DFT results

zinc-blende InP in F-43m, Li migration by the interstitial mechanism, path: the lowest for long-range travel, charge +1 by DFT-r2SCAN (remark: this method missed its lab check) => activation volume for migration (positive when the barrier increases with pressure) 1.3 Å3, strain derivative of the migration barrier for biaxial strain in the (001) plane (tensile positive) -5 meV/%, minimum strain derivative of the migration barrier over orientations, uniaxial stress along [110] (tensile strain positive) -9 meV/%, maximum strain derivative of the migration barrier over orientations, uniaxial stress along [110] (tensile strain positive) 4 meV/%
B1 ZrN, B diffusing interstitially, path: the lowest for long-range travel by RPBE (remark: a rival form or path lies close; not checked against measurements) => activation volume for migration (positive when the barrier increases with pressure) -0.1 Å3, lowest slope of migration energy vs. tensile biaxial strain in the (001) plane among hop orientations -59 meV/%, dE_m/dε for in-plane biaxial strain, (001) plane (ε > 0 in tension, max. over orientations) 128 meV/%, minimum strain derivative of the migration barrier over orientations, uniaxial stress along [100] (tensile strain positive) -102 meV/%, maximum strain derivative of the migration barrier over orientations, uniaxial stress along [100] (tensile strain positive) 53 meV/%
fcc Ir, diffusion of Ir-site Ru via Ir vacancies, path: the lowest for long-range travel by DFT-PBEsol (remark: a rival form or path lies close; this method missed its lab check) => activation volume for migration (positive when the barrier increases with pressure) 3.3 Å3, lowest slope of migration energy vs. tensile biaxial strain in the (111) plane among hop orientations -142 meV/%, dE_m/dε for in-plane biaxial strain, (111) plane (ε > 0 in tension, max. over orientations) -99 meV/%, minimum strain derivative of the migration barrier over orientations, uniaxial stress along [100] (tensile strain positive) -172 meV/%, maximum strain derivative of the migration barrier over orientations, uniaxial stress along [100] (tensile strain positive) 33 meV/%
HfO2 in Pca21, B migration by the interstitial mechanism, path: the lowest for long-range travel along one line, charge +3 by DFT-PBEsol (remark: a rival form or path lies close; not checked against measurements) => activation volume for migration (positive when the barrier increases with pressure) -0.5 Å3, strain derivative of the migration barrier for biaxial strain in the (001) plane (tensile positive) -8 meV/%, change in migration barrier per unit tensile strain, uniaxial stress along [100] -6 meV/%
wurtzite GaN in P6$_3$mc, diffusion of Ga-site Sc via Ga vacancies, path: the lowest for long-range travel within one plane, charge -3 by DFT-r2SCAN (remark: a rival form or path lies close; not checked against measurements) => activation volume for migration (positive when the barrier increases with pressure) -2.0 Å3, strain derivative of the migration barrier for biaxial strain in the (001) plane (tensile positive) 106 meV/%, minimum strain derivative of the migration barrier over orientations, uniaxial stress along [100] (tensile strain positive) -22 meV/%, maximum strain derivative of the migration barrier over orientations, uniaxial stress along [100] (tensile strain positive) 137 meV/%
diamond cubic Si in Fd-3m, As migration by the vacancy mechanism, path: the lowest for long-range travel, on Si's site, paired with a vacancy of Si, charge -1 by DFT-r2SCAN (remark: a change of spin could lower the barrier; this method missed its lab check) => activation volume for migration (positive when the barrier increases with pressure) -11.0 Å3, lowest slope of migration energy vs. tensile biaxial strain in the (001) plane among hop orientations 61 meV/%, dE_m/dε for in-plane biaxial strain, (001) plane (ε > 0 in tension, max. over orientations) 104 meV/%, minimum strain derivative of the migration barrier over orientations, uniaxial stress along [110] (tensile strain positive) -39 meV/%, maximum strain derivative of the migration barrier over orientations, uniaxial stress along [110] (tensile strain positive) 96 meV/%
wurtzite ZnO in P6$_3$mc, diffusion of Zn-site In via Zn vacancies, path: the lowest for long-range travel within one plane, charge -1 by DFT-HSE06 (remark: a rival form or path lies close; not checked against measurements) => activation volume for migration (positive when the barrier increases with pressure) 2.1 Å3, strain derivative of the migration barrier for biaxial strain in the (001) plane (tensile positive) 14 meV/%, minimum strain derivative of the migration barrier over orientations, uniaxial stress along [100] (tensile strain positive) 0 meV/%, maximum strain derivative of the migration barrier over orientations, uniaxial stress along [100] (tensile strain positive) 8 meV/%
4H-SiC, diffusion of Si-site Sn via Si vacancies, path: the lowest for long-range travel within one plane, charge -2 by DFT-PBEsol (remark: a rival form or path lies close; not checked against measurements) => activation volume for migration (positive when the barrier increases with pressure) -1.6 Å3